First-principles data

| formula | system | method | remark | E_f + Em (lowest formation energy, long-range migration barrier), q = +2 [eV] |
|---|---|---|---|---|
| O-site vacancy in a low-density amorphous InGaZnO4 model (5.24 g/cm³) | realization no. 7 of the 168-atom cell, electron chemical potential at the CBM, atomic reference ½O2 | HISS | a learned potential made the glass; not checked against measurements; corrected for the glass's own relaxation; a lower path may be missing | 4.74 |